Crystal	System	Method	Remark	Result
ZrO2:Si (space group P42/nmc, 12.5 at.% Si on a cation basis, dopants successively filling neighboring cation planes ⊥ the polar phase's a axis)	no applied stress or strain, modeled with a Zr28Si4O64 cell	HSE06	the same calculation in r2SCAN+rVV10 missed its lab check; the tetragonal cell is distorted, and is tetragonal only on average	mean static permittivity (at fixed strain) 28.7; lowest principal static permittivity (at fixed strain) 19.0; middle principal static permittivity (at fixed strain) 32.2; highest principal static permittivity (at fixed strain) 34.7
tetragonal (P42/nmc) ZrO2 co-doped with 6.25 at.% Y and 6.25 at.% Ta (cation basis)	lattice-matched to the polar phase's (001) plane under -2% biaxial strain, own minimum-energy orientation, cation disorder from a single Zr28Y2Ta2O64 SQS	PBEsol	the same calculation in r2SCAN+rVV10 missed its lab check	mean static permittivity (at fixed strain) 52.9; static permittivity normal to the film (at fixed strain, with its fourfold axis along the film's normal) 25.0; lowest principal static permittivity (at fixed strain) 24.2; middle principal static permittivity (at fixed strain) 60.6; highest principal static permittivity (at fixed strain) 73.8
rutile TiO2 with 1 Sn for Ti in 8 formula units	(001) film at 0% biaxial strain, space group C2/m, the ideal rutile cell's axes a ≤ b, single domain at 0 K and fixed strain	r²SCAN+rVV10 with PBEsol's Born charges and ε∞	this method missed its lab check; undoped rutile TiO2 comes out much too soft	mean static permittivity 257; static permittivity normal to the film 214; static permittivity along a 279; static permittivity along b 279; static permittivity along c 214
t-Hf0.5Zr0.5O2:Sc (P42/nmc) with 12.5% Sc on the cation sublattice and 3.12% charge-compensating V_O on the O sublattice	lattice-matched to the polar phase's (111) plane under -2% biaxial strain, own minimum-energy orientation, cation disorder from a single Hf14Zr14Sc4O62 SQS	PBEsol	the same calculation in r2SCAN+rVV10 missed its lab check	mean static permittivity (at fixed strain) 37.3; static permittivity normal to the film (at fixed strain, with its fourfold axis at about 55° to the film's normal) 44.0; lowest principal static permittivity (at fixed strain) 21.9; middle principal static permittivity (at fixed strain) 33.6; highest principal static permittivity (at fixed strain) 56.4
polar orthorhombic (Pca21) HfO2 with La on 3.12% of the cation sites, Gd on 3.12% of the cation sites and compensating vacancies on 1.56% of the O sites	stress-free, one quasi-random Hf30LaGdO63 cell	HSE06	-	mean static permittivity (at fixed strain) 21.5; static permittivity along the long axis a (at fixed strain) 19.2; static permittivity along b (at fixed strain) 22.5; static permittivity along the polar axis c (at fixed strain) 22.7
tetragonal (P42/nmc) ZrO2 with Ce on 6.25% of the cation sites	clamped to the polar phase's (111) plane at -1% biaxial strain, in its own lowest orientation, one quasi-random Zr30Ce2O64 cell	r2SCAN	the same calculation in r2SCAN+rVV10 missed its lab check	mean static permittivity (at fixed strain) 58.4; static permittivity normal to the film (at fixed strain, with its fourfold axis at about 55° to the film's normal) 77.1; lowest principal static permittivity (at fixed strain) 19.3; middle principal static permittivity (at fixed strain) 52.9; highest principal static permittivity (at fixed strain) 102.9
La-doped monoclinic Hf0.5Zr0.5O2 (P21/c) with La on 6.25% of cation sites and charge-compensating vacancies on 1.56% of O sites	lattice-matched to the polar phase's (001) plane under 0% biaxial strain, own minimum-energy orientation, cation disorder from a single Hf15Zr15La2O63 SQS	r²SCAN+rVV10	not checked against measurements	mean static permittivity (at fixed strain) 19.2; static permittivity normal to the film (at fixed strain, with its long axis along the film's normal and its twofold axis in the film's plane) 16.5; mean optical permittivity 4.75; lowest principal static permittivity (at fixed strain) 16.1; middle principal static permittivity (at fixed strain) 20.5; highest principal static permittivity (at fixed strain) 21.1
calcium-doped ZrO2 in the polar Pca2_1 phase, Ca on 3.12% of cation sites with compensating V_O on 1.56% of O sites	(001)-oriented film at +3% biaxial strain, single Zr31CaO63 special quasirandom structure	r²SCAN+rVV10	not checked against measurements	mean static permittivity (at fixed strain) 29.3; static permittivity normal to the film (at fixed strain) 31.6; mean optical permittivity 4.96; static permittivity along the long axis a (at fixed strain) 22.5; static permittivity along b (at fixed strain) 33.9; static permittivity along the polar axis c (at fixed strain) 31.6
monoclinic (P21/c) HfO2 with Y on 6.25% of the cation sites, Sc on 6.25% of the cation sites and compensating vacancies on 3.12% of the O sites	stress-free, one quasi-random Hf28Y2Sc2O62 cell	LDA	-	mean static permittivity (at fixed strain) 17.0; lowest principal static permittivity (at fixed strain) 14.6; middle principal static permittivity (at fixed strain) 17.3; highest principal static permittivity (at fixed strain) 19.0
P21/c ZrO2 with 6.25% of the cations replaced by Ce	zero pressure, one Zr30Ce2O64 SQS	HSE06	-	mean static permittivity (at fixed strain) 20.0; lowest principal static permittivity (at fixed strain) 17.1; middle principal static permittivity (at fixed strain) 20.7; highest principal static permittivity (at fixed strain) 22.4
monoclinic HfO2 (P21/c) with uncompensated O vacancies on 6.25% of O sites	no applied stress or strain, modeled with a Hf32O60 cell	LDA	not checked against measurements	mean static permittivity (at fixed strain) 18.3; mean optical permittivity 6.07; lowest principal static permittivity (at fixed strain) 14.5; middle principal static permittivity (at fixed strain) 19.1; highest principal static permittivity (at fixed strain) 21.2
polar orthorhombic (Pca21) ZrO2 with La on 6.25% of the cation sites and Mo on 3.12% of the cation sites	stress-free, one quasi-random Zr29La2MoO64 cell	PBEsol	-	mean static permittivity (at fixed strain) 29.7; static permittivity along the long axis a (at fixed strain) 24.4; static permittivity along b (at fixed strain) 32.9; static permittivity along the polar axis c (at fixed strain) 31.9
scandium-doped Hf0.5Zr0.5O2 in the polar Pca2_1 phase, Sc on 6.25% of cation sites with compensating V_O on 1.56% of O sites	(001)-oriented film at -3% biaxial strain, single Hf15Zr15Sc2O63 special quasirandom structure	r²SCAN+rVV10	not checked against measurements	mean static permittivity (at fixed strain) 21.0; static permittivity normal to the film (at fixed strain) 24.0; mean optical permittivity 4.87; static permittivity along the long axis a (at fixed strain) 18.1; static permittivity along b (at fixed strain) 21.1; static permittivity along the polar axis c (at fixed strain) 24.0
Ca:ZrO2, tetragonal P42/nmc, 3.12% cation-site substitution with 1.56% compensating and 1.56% additional uncompensated O-site vacancies	zero pressure, one Zr31CaO62 SQS	LDA	the same calculation in r2SCAN+rVV10 missed its lab check	mean static permittivity (at fixed strain) 39.4; lowest principal static permittivity (at fixed strain) 22.2; middle principal static permittivity (at fixed strain) 46.2; highest principal static permittivity (at fixed strain) 49.9
aluminum-doped ZrO2 in the polar Pca2_1 phase, Al on 6.25% of cation sites with compensating V_O on 1.56% of O sites	(111)-oriented film at 0% biaxial strain, single Zr30Al2O63 special quasirandom structure	LDA	not checked against measurements	mean static permittivity (at fixed strain) 29.6; static permittivity normal to the film (at fixed strain) 32.5; mean optical permittivity 5.37; static permittivity along the long axis a (at fixed strain) 21.3; static permittivity along b (at fixed strain) 27.7; static permittivity along the polar axis c (at fixed strain) 39.7
Ba-doped monoclinic Hf0.5Zr0.5O2 (P21/c) with Ba on 3.12% of cation sites and charge-compensating vacancies on 1.56% of O sites	zero pressure, one Zr16Hf15BaO63 SQS	PBEsol	-	mean static permittivity (at fixed strain) 19.8; lowest principal static permittivity (at fixed strain) 16.4; middle principal static permittivity (at fixed strain) 21.1; highest principal static permittivity (at fixed strain) 22.1
perovskite SrTiO3:Al,Nb (1 Al_Ti + 1 Nb_Ti per 8 f.u.)	lowest-energy config. found, stress = 0, SG Pm, pseudocubic a ≤ b ≤ c, single domain, 0 K, const. strain	r²SCAN+rVV10 with PBEsol's Born charges and ε∞	this method missed its lab check; functionals disagree over twofold along one direction; the cell is polar, so this may be a frozen ferroelectric's response; omits the quantum motion that keeps real SrTiO3 non-polar	mean static permittivity 185; static permittivity along a 113; static permittivity along b 114; static permittivity along c 327
rutile TiO2 with 4 Al for Ti and 2 O vacancies in 12 formula units	lowest arrangement found, stress-free, space group Pmma, the ideal rutile cell's axes a ≤ b, single domain at 0 K and fixed strain	r²SCAN+rVV10 with PBEsol's Born charges and ε∞	this method missed its lab check; undoped rutile TiO2 comes out much too soft	mean static permittivity 27.3; static permittivity along a 20.5; static permittivity along b 20.5; static permittivity along c 41.0
perovskite SrTiO3:Al,Nb (1 Al_Ti + 1 Nb_Ti per 4 f.u.)	lowest arrangement found, stress-free, space group P4/m, pseudocubic axes a ≤ b ≤ c, single domain at 0 K and fixed strain	r²SCAN+rVV10 with PBEsol's Born charges and ε∞	this method missed its lab check; functionals disagree over twofold along one direction; omits the quantum motion that keeps real SrTiO3 non-polar	mean static permittivity 134; static permittivity along a 119; static permittivity along b 119; static permittivity along c 164
anatase TiO2 with 1 La for Ti and 1 Ta for Ti in 16 formula units	lowest arrangement found, stress-free, space group C2, the ideal anatase cell's axes a ≤ b, single domain at 0 K and fixed strain	r²SCAN+rVV10 with PBEsol's Born charges and ε∞	this method missed its lab check; the cell is polar, so this may be a frozen ferroelectric's response	mean static permittivity 34.5; static permittivity along a 40.7; static permittivity along b 40.7; static permittivity along c 22.3
P42/nmc-phase Hf0.5Zr0.5O2 with 6.25% Al and 6.25% Y cation substitution, compensated by vacancies on 3.12% of the O sites	zero pressure, one Hf14Zr14Al2Y2O62 SQS	r2SCAN	the same calculation in r2SCAN+rVV10 missed its lab check; the tetragonal cell is distorted, and is tetragonal only on average	mean static permittivity (at fixed strain) 27.6; lowest principal static permittivity (at fixed strain) 24.0; middle principal static permittivity (at fixed strain) 27.5; highest principal static permittivity (at fixed strain) 31.4
beryllium-doped HfO2 in the polar Pca2_1 phase, Be on 3.12% of cation sites with compensating V_O on 1.56% of O sites	(001)-oriented film at +2% biaxial strain, single Hf31BeO63 special quasirandom structure	PBEsol	not checked against measurements	mean static permittivity (at fixed strain) 25.0; static permittivity normal to the film (at fixed strain) 25.3; mean optical permittivity 5.03; static permittivity along the long axis a (at fixed strain) 21.2; static permittivity along b (at fixed strain) 28.5; static permittivity along the polar axis c (at fixed strain) 25.3
rutile TiO2 with 2 Al for Ti and 1 O vacancy in 8 formula units	lowest arrangement found, (100) film at +2% biaxial strain, space group P1, the ideal rutile cell's axes, single domain at 0 K and fixed strain	PBEsol	the same calculation in r2SCAN+rVV10 missed its lab check; the cell is polar, so this may be a frozen ferroelectric's response; undoped rutile TiO2 comes out much too soft	mean static permittivity 52.9; static permittivity normal to the film 28.5; static permittivity along a 28.5; static permittivity along b 31.2; static permittivity along c 99.1
Ca-doped monoclinic Hf0.5Zr0.5O2 (P21/c) with Ca on 3.12% of cation sites and charge-compensating vacancies on 1.56% of O sites	lattice-matched to the polar phase's (001) plane under -3% biaxial strain, own minimum-energy orientation, cation disorder from a single Zr16Hf15CaO63 SQS	r2SCAN	not checked against measurements	mean static permittivity (at fixed strain) 17.6; static permittivity normal to the film (at fixed strain, with its long axis along the film's normal and its twofold axis in the film's plane) 15.3; mean optical permittivity 4.68; lowest principal static permittivity (at fixed strain) 14.9; middle principal static permittivity (at fixed strain) 18.5; highest principal static permittivity (at fixed strain) 19.3
scandium-doped HfO2 in the polar Pca2_1 phase, Sc on 18.8% of cation sites with compensating V_O on 4.69% of O sites	zero pressure, one Hf26Sc6O61 SQS	LDA	the polar phase is strongly distorted; a more distorted form of the stress-free polar phase is lower	mean static permittivity (at fixed strain) 38.0; static permittivity along the long axis a (at fixed strain) 20.8; static permittivity along b (at fixed strain) 26.6; static permittivity along the polar axis c (at fixed strain) 66.6
tetragonal (P42/nmc) Hf0.5Zr0.5O2 co-doped with 12.5 at.% Sc and 12.5 at.% Ta (cation basis)	zero pressure, one Hf12Zr12Sc4Ta4O64 SQS	r2SCAN	the same calculation in r2SCAN+rVV10 missed its lab check; the tetragonal cell is distorted, and is tetragonal only on average	mean static permittivity (at fixed strain) 51.4; lowest principal static permittivity (at fixed strain) 19.4; middle principal static permittivity (at fixed strain) 41.0; highest principal static permittivity (at fixed strain) 93.8
rock-salt MgO with 1 Sr for Mg in 16 formula units	stress-free, space group Im-3m, pseudocubic axes a ≤ b ≤ c, single domain at 0 K and fixed strain	PBEsol	the same calculation in r2SCAN+rVV10 missed its lab check; r2SCAN+rVV10 misses the rise in permittivity seen in real (Be,Mg)O films	mean static permittivity 13.0; static permittivity along a 13.0; static permittivity along b 13.0; static permittivity along c 13.0
polar orthorhombic (Pca2_1) HfO2, Al on 6.25% of cation sites, compensating O vacancies on 1.56% of O sites, uncompensated O vacancies on 1.56% of O sites	zero pressure, one Hf30Al2O62 SQS	PBEsol	not checked against measurements	mean static permittivity (at fixed strain) 23.5; mean optical permittivity 5.27; static permittivity along the long axis a (at fixed strain) 20.7; static permittivity along b (at fixed strain) 24.6; static permittivity along the polar axis c (at fixed strain) 25.3
polar orthorhombic (Pca21) HfO2 with Gd on 3.12% of the cation sites and Ta on 3.12% of the cation sites	stress-free, one quasi-random Hf30GdTaO64 cell	LDA	-	mean static permittivity (at fixed strain) 21.5; static permittivity along the long axis a (at fixed strain) 19.3; static permittivity along b (at fixed strain) 23.9; static permittivity along the polar axis c (at fixed strain) 21.3
Y/Nb co-substituted Pca2₁ HfO2 (Y on 6.25% of cation sites, Nb on 6.25% of cation sites)	(001)-oriented film at +2% biaxial strain, single Hf28Y2Nb2O64 special quasirandom structure	r²SCAN+rVV10	not checked against measurements	mean static permittivity (at fixed strain) 24.7; static permittivity normal to the film (at fixed strain) 25.0; mean optical permittivity 4.79; static permittivity along the long axis a (at fixed strain) 20.8; static permittivity along b (at fixed strain) 28.5; static permittivity along the polar axis c (at fixed strain) 25.0
monoclinic Hf0.5Zr0.5O2, space group P21/c	lattice-matched to the polar phase's (001) plane under +1% biaxial strain, own minimum-energy orientation, cation disorder from a single Hf16Zr16O64 SQS	PBEsol	not checked against measurements	mean static permittivity (at fixed strain) 20.1; static permittivity normal to the film (at fixed strain, with its long axis along the film's normal and its twofold axis in the film's plane) 16.4; mean optical permittivity 5.16; lowest principal static permittivity (at fixed strain) 16.2; middle principal static permittivity (at fixed strain) 21.6; highest principal static permittivity (at fixed strain) 22.6
Hf0.5Zr0.5O2, tetragonal, S.G. P42/nmc, 3.12% of cation sites occupied by Ge	zero pressure, one Zr16Hf15GeO64 SQS	LDA	the same calculation in r2SCAN+rVV10 missed its lab check; functionals disagree widely	mean static permittivity (at fixed strain) 38.0; lowest principal static permittivity (at fixed strain) 21.3; middle principal static permittivity (at fixed strain) 45.0; highest principal static permittivity (at fixed strain) 47.6